Computed values

| formula | symmetry | system | theory | remark | result |
|---|---|---|---|---|---|
| ordered Ga0.875Al0.125As | F-43m | substitutional iridium impurity at the aluminum site (Ir_Al), alloy with ordered site occupancies | DD-RSH-CAM | spin-orbit coupling matters here, and is left out; less sure for a partly filled d or f shell; a charge may not be stable | trap level Et − Ev (−/2−) 1.51 eV; trap depth Ec − Et (−/2−) 0.19 eV |
| amorphous GeSe2 network | - | reaction Se-Se + HCl → Se-Cl + H-Se of one molecule with one Se-Se bond, at one 2.34 Å bond picked for a low transition state and for a low product, with the attacked Se bonded to 1 Se and 1 Ge, and the leaving Se to 1 Se and 1 Ge at an angle of 101° to the bond | r²SCAN on r²SCAN+rVV10 geometries | barely checked against measurements; a learned potential made the glass; other bonds change too; probably about 0.2 eV too low, to judge by coupled cluster on molecules; the highest of 2 saddles; the attacked bond doesn't fully break; counted from a lower form of the glass | saddle-point energy (isolated molecule + pristine glass taken as zero) 1.22 eV |
| amorphous Ga-Zn oxide (Ga:Zn = 1:5) | - | Zn atom (neighbours O at 1.93, 1.93 and 2.00 Å; nearest metal Ga at 2.83 Å; 2.03 Å from the defect) at an O vacancy (charge +1; the missing O was bonded to 1 Ga and 3 Zn; nearest metals Ga at 1.7 Å, Zn at 2.0 Å, Zn at 2.6 Å, Zn at 2.8 Å and Ga at 3.2 Å) | r²SCAN | a learned potential made the glass; this form is never the stable one in HSE06 | site-projected s spin magnetisation (PAW sphere) 0.023 electrons; p spin population ρp inside the atom's PAW sphere 0.037 electrons; on-site d spin population (PAW sphere) 0.016 electrons |
| *SiH2CH3 → *SiHCH3 + *H over Pt(111) | - | - | r²SCAN+rVV10//rev-vdW-DF2 | the same calculation in rev-vdW-DF2 missed its lab check; no saddle was found on the path; a reactant or product has no intact minimum; further bonds break past the saddle | activation energy along the proposed path, from the adsorbed reactant 0.01 eV |
| hydroxylated hexagonal La2O3(0001) (10.0 OH/nm²) | - | N atom (in C6H17HfN2O; bonded to 2 C and Hf; accepting an H bond from O; one of 2 alike) of the adsorbed product of the step O-Hf(NEtMe)3* + H2O → O-Hf(NEtMe)2(OH)* + HNEtMe (earlier: Hf(NEtMe)4 binds at O-H and loses NEtMe as HNEtMe), coverage = 0.83/nm2 | r²SCAN ΔSCF on r²SCAN+rVV10 geometries | not checked against measurements; one of several forms of this termination; the surface is metastable, as it has a lower form; the product may have lower forms | N 1s initial-state shift vs. N bonded to 2 C and Hf in TEMAHf vapor -1.12 eV |
| an extra Rh atom in amorphous silicon oxycarbide with 9% C and no H | - | charge 0, mean over cells' lowest sites | DD-PBE0 on r²SCAN geometries | not checked against measurements; the glass is a bond-switching model; this method may prefer other sites | solution energy referenced to the isolated Rh atom -1.60 eV |
| amorphous mixed oxide of indium, gallium and zinc in the atomic proportions 1:3:2 | - | O atom (neighbours Ga at 1.85 Å (which has 4 O), Zn at 2.07 Å (5 O), In at 2.09 Å (5 O); 2.43 Å from the defect) at an O vacancy (charge +2; the missing O was bonded to 1 In and 2 Ga; nearest metals Ga at 2.4 Å, In at 2.5 Å, Ga at 2.5 Å, Zn at 2.9 Å and Zn at 3.3 Å), 1 eV broadening applied, energy calibrant: measured ZnO peak | r²SCAN with a full core hole | not checked against measurements; a learned potential made the glass | O K-edge absorption cross section at the 1st of 3 peaks 1.02 Mb; oxygen K-edge photoabsorption cross section at peak 2 of 3 1.02 Mb; O K-edge XAS peak height (absolute cross section, 3rd of 3 peaks) 0.63 Mb |
| W | Im-3m | molybdenum as a solute on the (110) face, surface: vicinal (5 4 -1), unreconstructed, step direction: [1-11], terrace width: 11.6 Å, line density: 1 Mo per 8.2 Å of step, site: step edge, substituting W | GGA-PBEsol | converged only to about 0.04 eV | work function change relative to the clean surface -0.04 eV |
| initially bare α-Al2O3(0001), after replacing 10.2 O per nm² by S | - | reaction O(surface) + 1/2 S2(g) → S(surface) + 1/2 O2(g), 1.37 nm² cell | RPBE//r²SCAN+rVV10 | not checked against measurements; a rebuilt layer, which a real surface needn't reach | mean differential reaction energy over the range from zero to this coverage 2.13 eV |
| the gas-phase protolysis RuOF4 + HN(CH3)2 → RuO(N(CH3)2)F3 + HF | - | - | r²SCAN-D4//ωB97X-D3(BJ) | the same calculation in ωB97M-V missed its lab check on activation energies | activation enthalpy at 298 K relative to the separated reactants on the singlet surface -74.6 kJ mol⁻¹ |
| Si0.5Ge0.5(100) surface with OH on the Si atom and H on the Ge atom of every dimer, on alternating sides of the dimer row | - | etch step (*GeH)(*Si)2Si(OH) + HCl(g) → (*GeH)(*Si)2SiCl + H2O(g) (HCl replacing OH), reactant geometry at Si: r(Si–O) = 1.66, r(Si–Si) = 2.35 and 2.36, r(Si–Ge) = 2.47 Å, scissile bond 1.66 Å, A_cell = 1.22 nm² | HSE06-D3(BJ)//r²SCAN+rVV10 with a CCSD(T) cluster correction | r2SCAN+rVV10 missed its lab check on barriers; one random arrangement of the alloy | barrier height ΔE‡ above the adsorbed pre-reaction complex 0.91 eV; transition-state energy relative to the separated reactants 0.51 eV; reverse barrier height measured from the adsorbed product state 1.12 eV |
| the aqueous cleavage of the Si-Ge bond of SiH(GeH3)(OH)-GeH3 (a cluster model of SiGe) by water (helped by NH3) | - | 3 further explicit waters, etchant at 1 mol/L, associative path | PBE0-D3(BJ)/SMD//B3LYP-D4 | this method missed its lab check; ωB97M-V's barriers for Ge and SiGe are far above those from measured etch rates | overall free-energy barrier ΔG‡ (25 °C, largest climb from the reactants or any earlier minimum) 45.3 kJ mol⁻¹; log10 of the pseudo-first-order Eyring rate constant per bond in s⁻¹ at 25 °C and 1 mol/L etchant 4.9 |
| amorphous mixed oxide of indium, gallium and zinc in the atomic proportions 3:1:2 | - | O atom (bonded to 2 In and 1 Ga; 1.66 Å from the defect) at interstitial H (charge -1; as a hydroxyl; nearest metals Ga at 2.3 Å, Zn at 2.6 Å, In at 2.7 Å, Ga at 2.8 Å and In at 2.8 Å) | LAK on r²SCAN geometries | such values missed their lab check; a learned potential made the glass; it may ionize in a larger cell; metals trap two of the electrons, and in HSE06 such forms are almost never as stable as charge +1 | ¹⁷O quadrupolar coupling constant C_Q 3.34 MHz |
| m-HfO2 | - | complex formed by a substitutional carbon impurity at the oxygen site and a substitutional magnesium impurity at the hafnium site (C_O–Mg_Hf), charge -1, spin 1/2, on the O site with 3 Hf at a mean 2.08 Å, about C1 symmetry, nucleus: Hf with 6 O at 2.08 to 2.31 Å and 1 C at 2.21 Å, 2.21 Å from the atom with the most spin | DD-PBE0 on HSE06 geometries | this charge is never the stable one | spin density integrated over the atom's Voronoi cell 0.017 electrons |
| interstitial O at the coincidence heterointerface joining Al-terminated θ-phase CuAl2(001) to Ta-terminated WC-structured TaN(0001) | - | A = 1.08 nm² per solute, coincidence lattice of 3:15 surface meshes, azimuthal rotation 15°, TaN strained by 0.1% and -3.7% | RPBE | not checked against measurements; an idealized interface, with no sites tried inside the TaN | segregation energy of the most favorable segregation site, with respect to an interstitial site in bulk CuAl2 (negative for binding) -0.76 eV |
| BN | F-43m | native boron interstitial (B_i), N↑ − N↓ equivalent to 1 μB at q = 0 and 0 μB at q = -1 | r²SCAN + one-dimensional multiphonon theory with HSE06 coupling | such values missed their lab check badly, and real capture can be far faster | direct MPE electron capture cross section at 300 K (initial charge 0) 3e-18 cm² |
| TS for the homogeneous vapor-phase exchange of ligands that converts TiI4 and Ga(CH3)3 into Ti(CH3)I3 and Ga(CH3)2I | - | S = 0 pathway, step 2 of 2 | ωB97X-D3(BJ) | - | Ti–I distance (bond broken in the reaction) 2.90 Å; MBO(Ti–I) for the bond broken during the reaction 0.53; Ga–C distance (bond broken in the reaction) 2.67 Å; MBO(Ga–C) for the bond broken during the reaction 0.14; d(Ti–C) for the bond formed by the reaction 2.11 Å; MBO of the Ti–C bond that forms in the reaction 1.07 |
| wurtzite ZnO with Ga on 12.5% of the cation sites and compensating vacancies on 6.25% of the cation sites | - | stress-free, one quasi-random Zn39Ga6O48 cell, single domain | GGA-PBEsol | the same calculation in r2SCAN+rVV10 missed its lab check | piezoelectric tensor component d33 13.0 pm/V; piezoelectric tensor component d31 -5.8 pm/V; piezoelectric tensor component d15 -12.1 pm/V; effective thin-film piezoelectric constant d33,f, clamped in plane, along c 7.28 pm/V |
| a free-standing (101) film of 8 cation layers cut from monoclinic (P21/c) ZrO2 | - | with 3 H2O taken up on each face per 42 Å² cell | r²SCAN+rVV10 | not checked against measurements | interlayer spacing between cation layers 1 and 2 (numbered from the surface, averaged over both faces) 1.603 Å; interlayer spacing between cation layers 2 and 3 (numbered from the surface, averaged over both faces) 1.746 Å; interlayer spacing between cation layers 3 and 4 (numbered from the surface, averaged over both faces) 1.683 Å; interlayer spacing between cation layers 4 and 5 (numbered from the surface, averaged over both faces) 1.715 Å |
| clean GaAs(110) surface | - | surface Ga atom (bonded to 3 As, and to O of the adsorbate; 0.5 Å below the adsorbate-free surface's top heavy atom; one of 2 alike) beside intact adsorbed Si(OEt)4, coverage = 0.74/nm2 | PBEsol ΔSCF on r²SCAN+rVV10 geometries | its lab check passed, but had no case like this; its calibration, in a metal, may not carry over | Ga 2p3/2 BE (vs. E_vac of the adsorbate-free surface, one-point calibration to experiment) 1121.89 eV |
| solid C15H30N3S6Sb (SMILES CCN(CC)C(=S)[S][Sb]([S]C(=S)N(CC)CC)[S]C(=S)N(CC)CC) | - | P21/c molecular crystal, primitive cell of 4 formula units, disorder represented by an ordered model | PBE0-D4//rev-vdW-DF2 | the same calculation in rev-vdW-DF2 missed its lab check on differences between like compounds; melting and decomposition are ignored; a very soft mode may overstate the entropy and pressure | log10 of the 25 °C saturation vapor pressure in Pa -11.0; log10 of the 275 °C saturation vapor pressure in Pa 3.1; log10 of the 325 °C saturation vapor pressure in Pa 4.5; log10 of the 375 °C saturation vapor pressure in Pa 5.7; solid–vapour equilibrium temperature at 1 Torr 517 K |
| Si(100)-(2×1):H with one H per dimer atom | - | etch step (*Si)2(*SiH)Si• + IF5(g) → (*Si)2(*SiH)SiF + IF4(g) (the dangling bond taking F from IF5), 1.18 nm² surface cell | r²SCAN+rVV10 | its k-points omit Γ, so the gap may be too wide | vacuum-aligned HOMO level of the starting slab -5.10 eV; lowest unoccupied level of the slab relative to the vacuum level before reaction -3.97 eV |
| amorphous In-Ga-Zn oxide (In:Ga:Zn = 1:2:1) | - | O atom (bonded to 1 In, 2 Ga and 1 Zn; 3.53 Å from the defect) at an O vacancy (charge +2; the missing O was bonded to 2 Ga and 1 Zn; nearest metals Ga at 1.9 Å, Zn at 2.3 Å, Ga at 2.6 Å, Zn at 3.2 Å and Zn at 3.2 Å) | r²SCAN | such values missed their lab check; a learned potential made the glass | ¹⁷O quadrupolar coupling constant C_Q 3.66 MHz; asymmetry parameter of the nuclear quadrupole interaction 0.30 |
| shorted metal-ferroelectric-metal structure of Pca2_1 Hf0.5Zr0.5O2(001) with Mo(110) as top and bottom electrodes | - | film 8 cation planes thick, ordered alloy, bcc Mo coherently strained to the film, abrupt single-domain model, polarization relative to cubic fluorite, V for every outermost cation and 1/2 O added per outermost cation at the top interface, polarized away from the top interface | PBEsol on r²SCAN+rVV10 geometries | not checked against measurements; sensitive to spin | Φn(top interface) − Φn(stoichiometric top interface) 0.57 eV |
| VN | P-6m2 | substitutional bismuth impurity at the vanadium site (Bi_V), rich limits from the elemental reference phases or the onset of spontaneous vacancy formation, neglecting secondary compound phases | PBEsol on r²SCAN geometries | not checked against measurements | heat of solution of bulk bismuth at the V-rich limit 9.50 eV; heat of solution of bulk bismuth at the N-rich limit 6.74 eV |
| SiN(CH3)2_ads + H_ads -> HN(CH3)2_ads + Si_ads on CoSi2(110) (mixed Co/Si-terminated) | - | - | optB88-vdW//rev-vdW-DF2 | the same calculation in rev-vdW-DF2 missed its lab check; the saddle is only one stage's, and another may be higher; DFT didn't follow the whole path | activation energy Ea (reference: reactants adsorbed separately) 1.13 eV |
| the first intermediate in the aqueous cleavage of the Si-Si bond of SiH(SiH3)(OH)-SiH3 (a cluster model of silicon) by OH⁻ with N(CH3)4⁺ | - | 3 further explicit waters, etchant at 1 mol/L, its parts already together, associative path; at this point: adduct | ωB97M-V/SMD//B3LYP-D4 | - | WBI(Si–Si_leaving) 0.94; intrinsic atomic orbital partial charge on the central silicon atom 0.74 e; net atomic charge of the leaving Si from IAO population analysis 0.32 e |
| a-SiO2 surface, F surface density 4.1 nm⁻² | - | ligand transfer F* + AlH(CH3)2 → H* + AlF(CH3)2, which hands H to a top Si atom (originally bonded to 3 O and 1 F), 1.45 nm² surface cell | r²SCAN+rVV10 | one patch of a glass that a learned potential made; the surface is metastable, as it has a lower form | hydrogen-silicon distance in the transition-state geometry, for the bond that forms 1.62 Å; aluminum-fluorine distance in the transition-state geometry, for the bond that forms 1.83 Å; r(Al-H) at the TS, bond broken 1.76 Å; r(F-Si) at the TS, bond broken 1.82 Å; lower bound on the imaginary frequency of the transition state 38 cm⁻¹ |
| zircon-type ZrSiO4 | - | complex formed by the oxygen vacancy and a hydrogen interstitial (V_O–H_i), charge 0, spin 1/2, about Cs symmetry, nucleus: Si with 1 H at 1.47 Å and 3 O at 1.61 to 1.62 Å, 3.2 Å from the atom with the most spin | PBEsol on HSE06 geometries | this charge is never the stable one | spin density integrated over the atom's Voronoi cell 0.043 electrons |
| amorphous In-Ga oxide (In:Ga = 3:1) | - | O atom (bonded to 4 In; 3.41 Å from the defect) at interstitial H (charge +1; as a hydroxyl; nearest metals In at 2.6 Å, Ga at 2.6 Å, Ga at 2.7 Å, In at 2.9 Å and In at 2.9 Å) | HSE06 on r²SCAN geometries | such values missed their lab check; a learned potential made the glass | ¹⁷O quadrupolar coupling constant C_Q -2.01 MHz |
| gas-phase reaction CoCp2 + SiCl(OSiH3)3 → CoCpCl + Si(OSiH3)3(cyclo[CHCHCHCHCH]) | - | second reactant: a molecular model of a chloride; surface modeled: silica | ωB97M-V//ωB97X-D3(BJ) | not checked against measurements | ΔH‡ for the quartet channel at T = 298 K referenced to the isolated reactants 119.8 kJ mol⁻¹ |
| MgO | Fm-3m | substitutional hafnium impurity at the magnesium site (Hf_Mg), charge +1, spin 1/2, about D4h symmetry, nucleus: O with 6 Mg at 2.08 to 2.11 Å, 4.71 Å from the atom with the most spin, mean of 8 alike | PBEsol on HSE06 geometries | not a gapped ground state in this method | isotropic part of the ¹⁷O hyperfine tensor -9.46 MHz; A_dip(¹⁷O) (A∥ = A_iso + 2A_dip) -0.17 MHz; ¹⁷O CQ 0.08 MHz; spin density integrated over the atom's Voronoi cell 0.002 electrons |